Simulation summary

InAg₄ in P6̄m2, +2.4% biaxial strain parallel to (0001) / SevenNet-l3i5 (machine-learned potential) / elastic strain energy 5.448 meV/atom / ⟨σ_∥⟩ (tension positive) 1.774 GPa
InBi₂SbTe₆, nanosheet / HSE / computed direct band gap 1.297 eV